Computed values

alpha-Al2O3 in R-3c, Bi on Al's site, charge +2 by DFT (r2SCAN) -> d_Bi–O (3 nearest O) 2.02 Å, Bi–O bond-stretching force constant (3 nearest O neighbours) 17.9 eV/Å², Bi–O distance (4th to 6th nearest O atoms) 2.12 Å, bond-stretching force constant k between Bi and its 4th through 6th closest O atoms 9.8 eV/Å²